r2SCAN+rVV10 run on Zr2Te3 in No. 148 finished: magnetization M = 0.00 μB/atom
PBE0 run on MgHfO3 in No. 161 finished: magnetization M = 0.00 μB/atom
r2SCAN+U run on TaMo2O6 in No. 102 finished: magnetization M = 0.00 μB/atom
r²SCAN run on SrCa2O3 in No. 164 finished: magnetization M = 0.00 μB/atom